DFT results

| Formula | System | Theory | Remark | Ordinary component of the high-frequency dielectric tensor, E ⊥ c | out-of-plane optical dielectric constant (parallel to c) |
|---|---|---|---|---|---|
| wurtzite-type GaN containing Ge at 18.8% of cation sites and charge-balancing cation vacancies at 6.25% of cation sites | stress-free, one quasi-random Ga36Ge9N48 cell | DFT-LDA | the same calculation in r2SCAN+rVV10 missed its lab check | 5.66 | 5.81 |
| Ca-Sn co-doped wurtzite AlN with 16.7% Ca and 16.7% Sn on the cation sites | stress-free, one quasi-random Al32Ca8Sn8N48 cell | DFT-LDA | the same calculation in r2SCAN+rVV10 missed its lab check | 5.34 | 5.55 |
| Be/O co-substituted wurtzite Al0.75Sc0.25N (8.33% of cation sites Be, 8.33% of anion sites O) | stress-free, one quasi-random Al32Sc12Be4N44O4 cell | hybrid DFT (HSE06) | the same calculation in r2SCAN+rVV10 missed its lab check | 4.45 | 4.67 |
| wurtzite-type AlN with lanthanum substituted on 16.7% of the cation sites | (0001) film at -1% biaxial strain, one quasi-random Al40La8N48 cell | DFT (r2SCAN) | the same calculation in r2SCAN+rVV10 missed its lab check | 5.10 | 5.24 |
| Be-Sn co-doped wurtzite AlN with 8.33% Be and 8.33% Sn on the cation sites | stress-free, one quasi-random Al40Be4Sn4N48 cell | DFT (r2SCAN) | the same calculation in r2SCAN+rVV10 missed its lab check | 4.45 | 4.71 |
| wurtzite-type GaN with lutetium substituted on 16.7% of the cation sites | (0001) film at +2% biaxial strain, one quasi-random Ga40Lu8N48 cell | DFT (PBEsol) | the same calculation in r2SCAN+rVV10 missed its lab check | 6.29 | 6.40 |
| Mg-Zr co-doped wurtzite AlN with 8.33% Mg and 8.33% Zr on the cation sites | (0001) film at +3% biaxial strain, one quasi-random Al40Mg4Zr4N48 cell | DFT (r2SCAN) | the same calculation in r2SCAN+rVV10 missed its lab check | 4.63 | 4.85 |
| wurtzite AlN with Y on 8.33% of the cation sites | (0001) film at -1% biaxial strain, one quasi-random Al44Y4N48 cell | DFT (r2SCAN) | the same calculation in r2SCAN+rVV10 missed its lab check | 4.43 | 4.61 |